According to r2SCAN, BaEuSi₄ in I4̄m2 has an enthalpy of formation of -0.44 eV/atom.
At the PBE level, AgPO₃ (silver(I) metaphosphate) in I4₁22 shows a calculated smallest direct gap of 2.97 eV.